{"compound": "GeSi2N4", "space_group": "No. 6", "system": "(001) biaxial strain, ε = +1.6%", "method": "GFN1-xTB (tight binding)", "mean atomic volume [Å3/atom]": 12.0}
{"compound": "NiCo2RuSi8", "space_group": "No. 10", "system": "(100) biaxial strain, ε = -3.6%", "method": "PBE", "longest Co–X distance (X = first-shell neighbor) [angstrom]": 2.327, "strain component in the direction normal to (100) [%]": 5.265}
{"compound": "Te4Se5", "space_group": "No. 1", "system": "P1 ordered phase, 89% dissimilar pairs", "method": "HSE06@PBE", "calculated Eg [eV]": 0.64}
{"compound": "RuHfPb2O6", "space_group": "No. 12", "method": "PBEsol", "formation enthalpy [eV atom⁻¹]": -1.86}
{"compound": "In2SbI", "system": "2D slab", "method": "vdW-DF-C09", "harmonic mean of the directional hole effective masses [m0]": 0.185}
{"compound": "NiO8ICl", "space_group": "No. 146", "method": "r2SCAN+rVV10", "formation enthalpy [eV atom⁻¹]": -0.25}
{"compound": "lead tetrafluoride", "system": "2D slab", "method": "r2SCAN+SOC", "harmonic mean of the directional hole effective masses [m0]": 1.921}
{"compound": "Ta2SbAsS10", "space_group": "No. 6", "system": "under 10 GPa pressure", "method": "r2SCAN+D3(BJ)-ATM", "mean atomic volume [Å3/atom]": 18.3}
{"compound": "thorium dioxide", "space_group": "No. 225", "system": "shear strain of +3.6% between the [001] and [110] directions", "method": "PBEsol", "lowest zone-centre optic mode frequency (negative when imaginary) [1/cm]": 268.5}
{"compound": "titanium diselenide", "system": "2D slab, under an in-plane biaxial strain of +1.2%", "method": "PET-OMat-S (machine-learned potential)", "energy difference ΔE with respect to the unstrained lattice [meV/atom]": 2.182, "avg. in-plane σ2D (tension > 0) [N/m]": 0.804}
{"compound": "Zr3TiO8", "space_group": "P-43m", "method": "PBE", "remark": "doubtful: it includes the strain energy of another functional's geometry", "formation enthalpy [eV atom⁻¹]": -3.26}
{"compound": "PtNa2C2", "space_group": "No. 164", "method": "PBEsol", "remark": "doubtful: the gap is so narrow that the bands may be inverted", "harmonic mean of the directional hole effective masses [m0]": 0.529}
{"compound": "SrZrO3", "space_group": "Amm2", "method": "PBEsol", "remark": "without LO-TO splitting", "highest Γ-point phonon frequency [1/cm]": 571}
{"compound": "CuO", "space_group": "Fm-3m", "method": "MS2", "density of electronic states g(E) within roughly 0.2 eV on either side of the Fermi level [states/eV per atom]": 0.746, "mean Fermi speed [10⁵ m/s]": 4.610}
{"compound": "Nb4GeC3", "space_group": "No. 215", "method": "PBE", "formation enthalpy [eV atom⁻¹]": 0.12}
{"compound": "HZO", "space_group": "No. 7", "system": "under 2.5 GPa pressure", "method": "HSE03", "calculated minimum direct energy gap [eV]": 5.262}